DFT results

Crystal	System	Theory	Remark	Al-Br distance at the transition state (a bond that the reaction forms) [Å]	O-H distance at the transition state (a bond that the reaction forms) [Å]	Scissile Br–H bond length in the transition structure [Å]	Scissile O–Al bond length in the transition structure [Å]
hydroxyl-covered α-phase Al2O3(0001), terminal OH 5.1 nm⁻², bridging OH 5.1 nm⁻²	etch step *Al + *OH + HBr(g) → *Al-Br + H2O(g) (HBr turning OH into H2O), 1.37 nm² supercell	r2SCAN+rVV10	other bonds change too; the saddle covers only a later part of the step	3.28	0.99	2.21	1.88